We ran r2SCAN meta-GGA on LaRhZn2 (space group Pmmn) and found that its electric field gradient (EFG) V$_{zz}$ at zinc nuclei is 5.20 ×10²¹ V/m², its EFG asymmetry parameter η at the Zn site is 0.27, its size of the Zn NMR quadrupolar coupling C$_Q$ is 15.4 MHz and its Zn NQR frequency ν$_{NQR}$ (highest line) is 4.54 MHz.

We ran r2SCAN+rVV10 on GeSe$_2$ (space group Fdd2) and found that its hole effective mass along a is 5.1 m_e, its c-axis hole effective mass is 5.2 m_e and its effective mass of holes in the b direction is 6.3 m_e.

When BC$_9$N$_2$Br$_2$Cl$_5$F$_2$ (space group P-1) is calculated with r2SCAN+rVV10 shifted to the HSE06 gap, the RI (long-wavelength limit) is 2.09, the optical dielectric constant is 4.38, the optical constant n at 589 nm is 3.08, the long-wavelength Δn is 0.892, the birefringence at 589 nm is 2.884 and the energy at which direct absorption first reaches 1 per micrometre is 2.13 eV.

When C$_{11}$H$_{13}$ClN$_2$O (space group P-1) is calculated with r2SCAN+rVV10, the Bader partial charge averaged over C sites is 0.16 e, the Bader partial charge averaged over H sites is 0.15 e, the Bader partial charge averaged over O sites is -1.24 e, the Bader partial charge averaged over N sites is -0.86 e and the Bader partial charge averaged over Cl sites is -0.75 e.

When MnI2 (space group P-3m1) is calculated with r2SCAN+U+rVV10, the absolute local spin moment on Mn including SOC is 4.63 μ_B.

When Mn$_2$TiGe (space group Fm-3m) is calculated with r2SCAN meta-GGA, the manganese 3d occupation number per atom is 5.8, the occupied Mn 3d band centre relative to E$_F$ is -2.38 eV, the titanium 3d occupation number per atom is 3.1, the occupied Ti 3d band centre relative to E$_F$ is -1.63 eV, the germanium 4s occupation number per atom is 1.4 and the occupied Ge 4s band centre relative to E$_F$ is -9.80 eV.

When Ba$_2$LaSbO$_6$ (space group R-3) is calculated with r2SCAN meta-GGA, the ρ is 6.49 g cm⁻³.

When Ni2CuB2 (space group P4/mbm) is calculated with r2SCAN meta-GGA, the volume-normalised absorption cross-section of a small spherical particle in water over 400–700 nm is 19 μm²/μm³ and the volume-normalised absorption cross-section of a small spherical particle in water over 700–1350 nm is 6.7 μm²/μm³.

When AgHgSF (space group Pmma) is calculated with r2SCAN meta-GGA, the E$_{hull}$ is 50 meV atom⁻¹, the cohesive energy E$_c$ is 2.50 eV/atom, the ρ is 6.88 g cm⁻³ and the formation energy per atom including spin-orbit coupling is -0.709 eV/atom.

We ran r2SCAN meta-GGA on HfTi$_2$Ru (space group Immm) and found that its volume-normalised absorption cross-section of a small spherical particle in water over 400–700 nm is 12 μm²/μm³ and its volume-normalised absorption cross-section of a small spherical particle in water over 700–1350 nm is 4.0 μm²/μm³.

When B32 LiAl is calculated with r2SCAN meta-GGA, the aluminum 3p occupation number per atom is 2.7 and the occupied Al 3p band centre relative to E$_F$ is -3.30 eV.

When Hf7Zr3 (space group Immm) is calculated with r2SCAN meta-GGA, the intensity reflection coefficient at 450 nm is 52 %, the intensity reflection coefficient at 550 nm is 55 %, the intensity reflection coefficient at 633 nm is 55 % and the intensity reflection coefficient at 650 nm is 56 %.

We ran r2SCAN meta-GGA on SrMg$_4$Sn$_2$ (space group P4$_2$/mnm) and found that its mean atomic volume is 26.3 Å³ per atom.

We ran r2SCAN shifted to the HSE06 gap on RbCoH4 (space group C2/m) and found that its RI (long-wavelength limit) is 2.11, its optical dielectric constant is 4.45, its optical constant n at 589 nm is 2.56, its long-wavelength Δn is 0.900, its birefringence at 589 nm is 1.811 and its energy at which direct absorption first reaches 1 per micrometre is 2.46 eV.

We ran r2SCAN meta-GGA on Ti$_4$SiAsN$_2$ (space group P-6m2) and found that its mean atomic volume is 12.6 Å³ per atom.

We ran r2SCAN meta-GGA on Y3Pd2Sn3 (space group P-62m) and found that its volume-normalised absorption cross-section of a small spherical particle in water over 400–700 nm is 18 μm²/μm³ and its volume-normalised absorption cross-section of a small spherical particle in water over 700–1350 nm is 4.9 μm²/μm³.

We ran r2SCAN meta-GGA on HgPd2PtO6 (space group Cmmm) and found that its Fermi-level DOS including spin-orbit effects is 0.16 per eV per atom.

We ran r2SCAN+rVV10 on As$_3$SI$_7$ (space group Cm) and found that its I 5p-band center vs. VBM (occupied states) is -1.69 eV.

We ran r2SCAN+rVV10 on La4Rh2I (space group R-3m) and found that its electric field gradient (EFG) V$_{zz}$ at rhodium nuclei is -4.01 ×10²¹ V/m², its EFG asymmetry parameter η at the Rh site is 0.00, its electric field gradient (EFG) V$_{zz}$ at iodine nuclei is 9.02 ×10²¹ V/m², its EFG asymmetry parameter η at the I site is 0.00, its size of the I NMR quadrupolar coupling C$_Q$ is 150 MHz and its I NQR frequency ν$_{NQR}$ (highest line) is 45.0 MHz.

When K$_2$TlRhCl$_8$ (space group P2/m) is calculated with r2SCAN+rVV10, the E$_{hull}$ is 84 meV atom⁻¹, the cohesive energy E$_c$ is 3.05 eV/atom, the ρ is 3.39 g cm⁻³ and the formation energy per atom including spin-orbit coupling is -1.333 eV/atom.

We ran r2SCAN meta-GGA on YTaCo (space group P4/nmm) and found that its N_4d(E$_F$) of Y in states/(eV·Y atom) is 0.85, its N_5d(E$_F$) of Ta in states/(eV·Ta atom) is 0.62 and its N_3d(E$_F$) of Co in states/(eV·Co atom) is 0.41.

We ran HSE06 hybrid DFT on Pd$_3$Se$_2$ (space group R32) and found that its calculated VBM–CBM gap is 0.00 eV.

We ran r2SCAN+rVV10 on Ra2HOAt (space group C2/m) and found that its Bader partial charge averaged over Ra sites is 1.49 e, its Bader partial charge averaged over O sites is -1.49 e, its Bader partial charge averaged over H sites is -0.72 e and its Bader partial charge averaged over At sites is -0.78 e.

We ran r2SCAN+rVV10 shifted to the HSE06 gap on RbLiZnTe$_2$ (space group I-4m2) and found that its calculated blueshift of the absorption onset from the bandgap is 0.05 eV, its energy at which direct absorption first reaches 10 per micrometre is 3.18 eV, its coefficient of direct absorption for 589 nm light is 0.00 per μm and its photovoltaic efficiency limit of a 0.5 μm film from direct optical transitions is 11.1 %.

When Ti2ZnC (space group P63/mmc) is calculated with r2SCAN meta-GGA, the electric field gradient (EFG) V$_{zz}$ at titanium nuclei is 2.65 ×10²¹ V/m², the EFG asymmetry parameter η at the Ti site is 0.00, the size of the Ti NMR quadrupolar coupling C$_Q$ is 15.8 MHz, the Ti NQR frequency ν$_{NQR}$ (highest line) is 3.40 MHz, the electric field gradient (EFG) V$_{zz}$ at zinc nuclei is -10.8 ×10²¹ V/m² and the EFG asymmetry parameter η at the Zn site is 0.00.

We ran r2SCAN+U+rVV10 on V2IBr3 (space group C2/m) and found that its vanadium 3d occupation number per atom is 3.7, its V 3d-band center vs. VBM (occupied states) is -0.89 eV, its iodine 5p occupation number per atom is 5.4, its I 5p-band center vs. VBM (occupied states) is -2.54 eV, its bromine 4p occupation number per atom is 5.5 and its Br 4p-band center vs. VBM (occupied states) is -3.32 eV.

We ran HSE06 hybrid DFT on Li2Fe(CO3)(PO4) (space group P-1) and found that its calculated VBM–CBM gap is 3.67 eV.

When SrCu$_2$AlSe$_4$ (space group I-42m) is calculated with r2SCAN meta-GGA, the Bader partial charge averaged over Sr sites is 1.54 e, the Bader partial charge averaged over Cu sites is 0.49 e, the Bader partial charge averaged over Al sites is 2.23 e and the Bader partial charge averaged over Se sites is -1.19 e.

When Heusler Fe$_2$MnSi is calculated with r2SCAN meta-GGA, the calculated VBM–CBM gap is 0.00 eV.

When SrCuAl (space group C2/m) is calculated with r2SCAN meta-GGA, the first-neighbor distance r(Cu–Al) is 2.44 Å and the first-neighbor distance r(Sr–Cu) is 2.97 Å.

We ran r2SCAN meta-GGA on Sc$_6$Ru$_5$Cu (space group Immm) and found that its unscreened free-electron (Drude) plasma energy is 5.36 eV, its minimum unscreened plasma energy over polarizations is 5.29 eV, its lowest-energy plasmon is 11.58 eV, its solar absorptance of an opaque sample is 42 %, its daylight transmission at 10 nm thickness is 34 % and its hyperbolic window width is 0.00 eV.

When CeCuCd (space group P-62m) is calculated with r2SCAN meta-GGA, the maximum ρλ over the transport axes is 21.3 ×10⁻¹⁶ Ω m² and the current spin polarisation P is -21 %.